[ωB97M-V//r2SCAN+rVV10] fluorinated monoclinic ZrO2(-111), with 18.0 F per nm², reaction Zr(PEt3)* + 4 F* → Zr vacancy + ZrF4(PEt3)(g) at a top Zr atom (originally bonded to 6 F; already out on the surface, 6.4 Å from its lattice site), in a rebuilt form of the surface, 1.33 nm² cell (remark: not checked against measurements; a state may be metastable; the surface has many rebuilt forms, and lower ones may exist; the surface is metastable, as it has a lower form): desorption energy (E_des) of the etch product = 3.58 eV
[RPBE//r2SCAN+rVV10] MgF2(110), reaction Mg(CH3COO)2* → Mg vacancy + Mg(CH3COO)2(g) at a top Mg atom (originally bonded to 5 F), 1.58 nm² slab cell (remark: not checked against measurements; a state may be metastable): desorption energy (E_des) of the etch product = 2.72 eV
[RPBE//r2SCAN+rVV10] alpha-AlF3 (01-12), 6-fold coordinated site, reaction Al(HCOO)3* → Al vacancy + Al(HCOO)3(g) at a top Al atom (originally bonded to 6 F), 1.92 nm² slab cell (remark: not checked against measurements; a state may be metastable): desorption energy (E_des) of the etch product = 2.85 eV
[r2SCAN+rVV10] fluorinated bixbyite In2O3(111) with 3.4 F/nm², reaction In(NH2)* + 2 F* → In vacancy + InF2(NH2)(g) at a top In atom (originally bonded to 3 O and 3 F), 1.78 nm² slab cell (remark: not checked against measurements): desorption energy (E_des) of the etch product = 6.38 eV
[RPBE//r2SCAN+rVV10] β-ZrF4(100) surface, reaction Zr(CH3COO)4* → Zr vacancy + Zr(CH3COO)4(g) at a top Zr atom (originally bonded to 6 F), 1.54 nm² slab cell (remark: not checked against measurements; a state may be metastable): desorption energy (E_des) of the etch product = -0.76 eV
[ωB97M-V//r2SCAN+rVV10] fluorine-passivated α-Al2O3(0001) with 10.2 fluorine atoms per nm², reaction Al(CF3COO)* + 2 F* → Al vacancy + AlF2(CF3COO)(g) at a top Al atom (originally bonded to 3 F and 3 O), rebuilt surface, 1.37 nm² simulation cell (remark: not checked against measurements; the surface has many rebuilt forms, and lower ones may exist): desorption energy (E_des) of the etch product = 5.46 eV
[r2SCAN+rVV10] fluorinated MgO(111), with 13.1 F per nm², reaction Mg* + 2 F* → Mg vacancy + MgF2(g) at a top Mg atom (originally bonded to 3 O and 3 F), 1.22 nm² cell (remark: not checked against measurements): desorption energy (E_des) of the etch product = 7.15 eV
[RPBE//r2SCAN+rVV10] β-ZrF4(100) with one added ZrF4 unit, reaction Zr(dmae)3* + F* → ZrF(dmae)3(g) (dmae = 2-dimethylaminoethoxide) at the added Zr atom (originally bonded to 6 F), 1.54 nm² cell (remark: not checked against measurements): desorption energy (E_des) of the etch product = -0.67 eV
[HSE06-D3(BJ)//r2SCAN+rVV10] ZnF2(110), reaction Zn(OH)* + F* → Zn vacancy + ZnF(OH)(g) at a top Zn atom (originally bonded to 5 F), 1.65 nm² cell (remark: not checked against measurements): desorption energy (E_des) of the etch product = 3.85 eV
[HSE06-D3(BJ)//r2SCAN+rVV10] InF3(01-12), reaction In(acnac)3* → In vacancy + In(acnac)3(g) (acnac = 4-iminopent-2-en-2-olate) at a top In atom (originally bonded to 6 F), 1.17 nm² cell (remark: not checked against measurements; a state may be metastable; crowded by its periodic images): desorption energy (E_des) of the etch product = 3.74 eV
[r2SCAN+rVV10] fluorinated β-phase Ga2O3(010) with 11.6 F per square nanometre, reaction Ga(NH2)3* → Ga vacancy + Ga(NH2)3(g) at a top Ga atom (originally bonded to 3 F and 2 O), 1.37 nm² slab cell (remark: not checked against measurements; a state may be metastable; the surface is metastable, as it has a lower form): desorption energy (E_des) of the etch product = 6.35 eV
[ωB97M-V//r2SCAN+rVV10] 5-fold site on the ScF3(100) surface, reaction Sc(NH2)2* + F* → Sc vacancy + ScF(NH2)2(g) at a top Sc atom (originally bonded to 5 F), 1.62 nm² slab cell (remark: not checked against measurements; includes a rearrangement of the surface; the vacancy's form may be peculiar to r2SCAN+rVV10): desorption energy (E_des) of the etch product = 5.92 eV
[rev-vdW-DF2//r2SCAN+rVV10] CuCl(110), reaction Cu(N2H4)* + Cl* → Cu vacancy + CuCl(N2H4)(g) at a top Cu atom (originally bonded to 3 Cl), 1.60 nm² slab cell (remark: not checked against measurements; the whole slab distorted, so it may not be the real surface): desorption energy (E_des) of the etch product = 1.64 eV
[HSE06-D3(BJ)//r2SCAN+rVV10] 5-fold site on the GaF3(01-12) surface, reaction Ga(THF)* + 3 F* → Ga vacancy + GaF3(THF)(g) at a top Ga atom (originally bonded to 5 F), 2.01 nm² slab cell (remark: not checked against measurements): desorption energy (E_des) of the etch product = 4.60 eV
[rev-vdW-DF2//r2SCAN+rVV10] LaCl3(10-10), reaction La(tfac)* + 2 Cl* → La vacancy + LaCl2(tfac)(g) (tfac = trifluoroacetylacetonate) at a top La atom (originally bonded to 8 Cl), 1.96 nm² slab cell (remark: not checked against measurements): desorption energy (E_des) of the etch product = 4.10 eV
[rev-vdW-DF2//r2SCAN+rVV10] W(110) (one adatom), reaction W(CO)4* → W(CO)4(g) at the added W atom (originally bonded to 4 W), 1.77 nm² slab cell (remark: not checked against measurements; a state may be metastable): desorption energy (E_des) of the etch product = 6.71 eV
[RPBE//r2SCAN+rVV10] HfF4(-111), reaction Hf(acac)* + 3 F* → Hf vacancy + HfF3(acac)(g) at a top Hf atom (originally bonded to 6 F), 1.78 nm² cell (remark: not checked against measurements): desorption energy (E_des) of the etch product = 1.08 eV
[rev-vdW-DF2//r2SCAN+rVV10] CuBr(110), reaction Cu(NH3)2* + Br* → Cu vacancy + CuBr(NH3)2(g) at a top Cu atom (originally bonded to 3 Br), 1.78 nm² slab cell (remark: not checked against measurements; a state is an ion pair, not a neutral adsorbed molecule; the whole slab distorted, so it may not be the real surface): desorption energy (E_des) of the etch product = 2.07 eV
[RPBE//r2SCAN+rVV10] SnF4(001), reaction SnI4* → Sn vacancy + SnI4(g) at a top Sn atom (originally bonded to 6 F), 1.65 nm² slab cell (remark: not checked against measurements; a state may be metastable): desorption energy (E_des) of the etch product = -0.42 eV
[RPBE//r2SCAN+rVV10] CoCl2(10-14) carrying one additional CoCl2 formula unit, reaction Co(PEt3)2* + 2 Cl* → CoCl2(PEt3)2(g) at the added Co atom (originally bonded to 4 Cl), 1.49 nm² slab cell (remark: not checked against measurements; another spin state is close in energy; its electronic state is in doubt): desorption energy (E_des) of the etch product = -0.20 eV
[ωB97M-V//r2SCAN+rVV10] HfOF2 (amorphous), reaction HfI* + 3 F* → Hf vacancy + HfF3I(g) at a top Hf atom (originally bonded to 6 F), 1.39 nm² slab cell (remark: not checked against measurements; one site of one small amorphous model): desorption energy (E_des) of the etch product = 2.95 eV
[RPBE//r2SCAN+rVV10] bare hexagonal La2O3(0001), reaction LaCl3(CO)2* + 3 H* (on O) → La vacancy holding 3 H + LaCl3(CO)2(g) at a top La atom (originally bonded to 6 O), 1.20 nm² cell (remark: not checked against measurements; a state may be metastable; the last uptake includes an O atom's return to its site): desorption energy (E_des) of the etch product = 1.23 eV
[RPBE//r2SCAN+rVV10] AgCl(100), reaction Ag(OCH3)* → Ag vacancy + Ag(OCH3)(g) at a top Ag atom (originally bonded to 4 Cl), 1.81 nm² cell (remark: not checked against measurements; the whole slab distorted, so it may not be the real surface): desorption energy (E_des) of the etch product = 1.21 eV
[RPBE//r2SCAN+rVV10] pristine CuO(111) surface, reaction CuCl2(NH3)* + 2 H* (on O) → Cu vacancy holding 2 H + CuCl2(NH3)(g) at a top Cu atom (originally bonded to 3 O), 1.39 nm² slab cell (remark: not checked against measurements; a state may be metastable; another spin state is close in energy; its electronic state is in doubt; r2SCAN+rVV10 distorts this crystal's cell): desorption energy (E_des) of the etch product = 1.31 eV
[r2SCAN+rVV10] bare NiO(100), reaction NiCl2(NH3)2* + 2 H* (on O) → Ni vacancy holding 2 H + NiCl2(NH3)2(g) at a top Ni atom (originally bonded to 5 O), 1.38 nm² cell (remark: not checked against measurements; another spin state is close in energy): desorption energy (E_des) of the etch product = 2.60 eV